Compound	Space group	Case	Functional	Remark	Result	measured
RuFe$_{2}$Ni	P4/mmm	(110) surface plane, 4.2 Å thick layer	r2SCAN	-	workfunction 4.8 eV	-
layered lithium cobalt oxide	R-3m, #166	neutral hydrogen interstitial defect (H(i)), vs. pure elements, 28 atoms/cell	PBEsol	-	formation energy 1.4 eV	-
Cd$_{4}$SSe$_{2}$Te	Pm	point defect As$_\text{Te}$, 1 in every 4 substituted	PBEsol	-	lattice parameter along the a axis 7.078 angstrom; lattice constant b 4.214 angstrom; lattice parameter c 7.554 angstrom; average of the 4 shortest interatomic distances from the doping site 2.584 angstrom; ΔV/V (per-atom volumes) -1.533 %	-
CuInTe$_{2}$	P3m1	(11$\bar{2}$0) surface plane, 8.8 Å thick layer	PBE	-	electron affinity 4.3 eV	-
galena (PbS)	Fm$\bar{3}$m	(001) surface plane, 14.7 Å thick layer	PBEsol	-	electron affinity 3.6 eV	PbS (Fm-3m): electron affinity 4.6 eV (300 K)
ordered W$_{0.5}$Mo$_{0.5}$O$_{3}$	P4cc	-	PBEsol	-	lattice parameter along the a axis 5.200 angstrom; lattice parameter c 7.975 angstrom; density ρ 5.788 g/cc; mean nearest-neighbour distance 1.812 angstrom; average distance between W and its 5 nearest neighbours 1.867 angstrom	-
ordered WS$_{1.5}$Se$_{0.5}$	P2/m	2D sheet, thickness 1 layer	HSE06	-	calculated bandgap 2.4 eV	-
ordered Sn$_{0.5}$Si$_{0.5}$O$_{2}$	C222$_{1}$	(110) surface plane, 10.2 Å thick layer	PBEsol	-	mean nearest-neighbour distance 1.695 angstrom; film thickness t from the outermost nuclear positions 7.820 angstrom	-
B31 NiSi	-	(100) surface plane, 7.8 Å thick layer	PBEsol	-	workfunction 4.9 eV	NiSi (Pnma): work function 4.82 eV
ordered Sc$_{0.6}$Al$_{0.4}$N	Immm	-	PET-MAD-S 1.6 (machine-learned potential)	-	Debye temperature derived from elastic moduli 958.2 K	-
Pt4SSe7	Pm	sheet, 2 layers	LDA	doubtful	electron affinity 5.0 eV	-
BiSbTe$_{3}$	P2/m	2D sheet, layer count 2	PBE+D3(BJ)	-	cleavage energy E$_{cl}$ 0.4 J/m2	-
CoAg	R$\bar{3}$m	(10$\bar{1}$0) surface plane, 6.2 Å thick layer	BLYP	-	workfunction 4.1 eV	-
InGa$_{5}$P$_{6}$	P3m1	point defect Al$_\text{Ga}$ (site 3 of 5), 1 in every 15 substituted	r2SCAN	-	energy of substitution -0.5 eV	-
VSeS	P$\bar{6}$m2	point defect Vac$_\text{S}^{0}$ (site 1 of 2), supercell size: 36 atoms	PBE+D3(BJ)	-	average nearest-neighbor outward relaxation at the defect site 0.431 angstrom; maximum atomic displacement in the host lattice 1.206 angstrom	-
ordered Ta$_{0.25}$Nb$_{0.75}$C	Pmm2	point defect Mo$_\text{Ta}$, 1 in every 4 substituted	r2SCAN	-	mean density of states in a window of roughly ±0.4 eV centred on E$_{F}$ 0.226 states/eV per atom	-